Eu$_{5}$Nb$_{4}$VO$_{20}$ (europium niobium vanadium oxide) (I4$_{1}$/a, no. 88) was studied in r²SCAN, where its density equals 6.50 g/cm³, its energy above competing phases equals 9 meV/atom and its cohesive energy equals 6.38 eV/atom.

Within GGA-PBE, Ta$_{3}$VOs$_{2}$B$_{3}$ (tantalum vanadium osmium boride) (Pmma, no. 51) is found to have a density of 15.17 g/cm³, a cohesive energy of 7.88 eV/atom and a states at Fermi level of 0.35 per eV per atom.